CaSn2O3 (Pnma), (010) surface | r²SCAN+rVV10 | semilocal IP: 4.97 eV | depth of the conduction band minimum below the vacuum level in semilocal DFT: 3.29 eV